Computed values

bare Ir(111), ordered monolayer of the carboxylic acid C13H26O2 (R-COOH → RCOO* + ½ H2, R = dodecyl), 4.49 molecules per nm², 2 per cell; r²SCAN+rVV10 on rev-vdW-DF2 geometries (remark: not checked against measurements); work function of the uncoated surface 5.64 eV
pristine Al(111), ordered monolayer of the thiol C12H10S (R-SH → RS* + ½ H2, R = biphenyl-4-yl), 4.84 molecules per nm², 2 per cell; r²SCAN+rVV10 on rev-vdW-DF2 geometries (remark: not checked against measurements); work function of the uncoated surface 4.16 eV